Compound, Symmetry, System, Method, Result
rhombohedral BZr2, R3m, "neutral missing zirconium atom (site 2 of 4), 24-atom supercell", r2SCAN, density of states within about 0.4 eV of the Fermi level 0.777 states/eV per atom
hexagonal Ag5In, P-62m, "lead dopant on an indium site, substituted fraction x = 1/6", r2SCAN+SOC, density of states within about 0.4 eV of the Fermi level 0.279 states/eV per atom
tetragonal Pt9SbY2, P4/mmm, -, HSE03, density of states within about 0.4 eV of the Fermi level 0.393 states/eV per atom
tetragonal NbRh, P4/mmm, "tungsten dopant on a niobium site, 25% W doping", LAK, density of states within about 0.4 eV of the Fermi level 0.781 states/eV per atom
trigonal Pt4SSe9V, P3m1, "neutral missing platinum atom (site 3 of 4), 45-atom supercell", rMS-RPBEl, density of states within about 0.4 eV of the Fermi level 0.415 states/eV per atom; spin polarisation near the Fermi level 30.02 %; net spin moment of the cell 3.857 μB; largest spin moment on one atom 1.652 μB
tetragonal LaNiRhSbSn, P4/nmm, "neutral rhodium-on-antimony antisite defect, 30-atom supercell", v2-sregTM, density of states within about 0.4 eV of the Fermi level 0.659 states/eV per atom
tetragonal Nb5PdTa2, I4/mmm, -, PBEsol, density of states within about 0.4 eV of the Fermi level 0.972 states/eV per atom
hexagonal AgSn, P6_3/mmc, -, r2SCAN+SOC, density of states within about 0.4 eV of the Fermi level 0.373 states/eV per atom
monoclinic AlCa2GaIr2, C2/c, "ruthenium dopant on an iridium site, substituted fraction x = 1/8", r2SCAN+SOC, density of states within about 0.4 eV of the Fermi level 0.403 states/eV per atom
hexagonal Hf5Si3, P6_3/mcm, "iron dopant on a silicon site, substituted fraction x = 1/12", PBEsol, density of states within about 0.4 eV of the Fermi level 0.601 states/eV per atom; spin polarisation near the Fermi level -0.58 %; net spin moment of the cell 0.621 μB; largest spin moment on one atom 0.624 μB
C15 Cr2Nb, Fd-3m, "gallium dopant on a niobium site, substituted fraction x = 1/8", HSE06, density of states within about 0.4 eV of the Fermi level 0.521 states/eV per atom
TaMo7N8, Cm, "neutral Mo vacancy (site 3 of 5), 32-atom cell", HSE06, density of states within about 0.4 eV of the Fermi level 0.318 states/eV per atom
tetragonal AsNi2PRh2, P4mm, "antimony dopant on an arsenic site, substituted fraction x = 1/4", HISS, density of states within about 0.4 eV of the Fermi level 0.105 states/eV per atom
triclinic Ge2SbSe3Y6, P-1, -, PBEsol, density of states within about 0.4 eV of the Fermi level 0.244 states/eV per atom
monoclinic Ag5Al7, Pm, -, rev-vdW-DF2, density of states within about 0.4 eV of the Fermi level 0.282 states/eV per atom
tetragonal CuGa2Te4, I-42m, "neutral missing copper atom, 35-atom supercell", PBEsol, density of states within about 0.4 eV of the Fermi level 0.375 states/eV per atom